amorphous HfO2 between TaN(001) electrodes with 4.8 more O per nm², H on O's site (1.9 Å into the amorphous HfO2 from the electrode's outer plane; nearest its centre are H at 0.0 Å, Ta at 1.9 Å and Hf at 2.0 Å) in a stack | PBEsol on r2SCAN geometries (remark: atoms' shifts narrowly missed their lab check; one small model of the interface; the stack has a lower, rebuilt form; includes a wider rearrangement of the stack; atoms move off their sites) | initial-state Ta 4f binding energy shift due to the defect, for a single atom 1.9 Å from the defect centre -0.48 eV | initial-state Hf 4f binding energy shift due to the defect, for a single atom 2.0 Å from the defect centre 0.19 eV | initial-state O 1s binding energy shift due to the defect, for a single atom 2.2 Å from the defect centre -0.33 eV | initial-state N 1s binding energy shift due to the defect, for a single atom 2.2 Å from the defect centre 0.04 eV | defect-induced O 1s core-level binding energy shift (initial-state approximation, single atom at 2.5 Å from the defect centre, lower-valued of 2 groups there) 0.02 eV | defect-induced ΔE_B(O 1s) (initial state, one atom 2.5 Å from the defect center, higher of 2 distinct values there) 0.12 eV